DFT results

[r2SCAN] near-interface Ga dangling bond (three N neighbours) with an extra O, Si3N4 on polar-face Al0.25Ga0.75N, in the Al0.25Ga0.75N layer, 0.6 Å from its metal-polar (0001) boundary with Si3N4 (interface 1) (remark: one site in one model; the defect moves or rebonds away from this site; the site was built around H, so may be tight; a lower structure may be missing; the passivant also bonds to other atoms; not checked against measurements): E_bind of O (isolated-atom reference, positive = stable against loss of the atom), same charge -1 with and without the atom = 7.36 eV, E_bind(O) (isolated-atom reference, exothermic positive, EF = E_CBM of Al0.25Ga0.75N) = 7.36 eV